First-principles data

According to r2SCAN+rVV10, wurtzite Al0.75Sc0.25N with Ca on 4.17% of the cation sites and O on 4.17% of the anion sites (stress-free, one quasi-random Al34Sc12Ca2N46O2 cell) (remark: not checked against measurements) has a lattice constant a of 3.247 Å and a lattice constant c of 5.010 Å.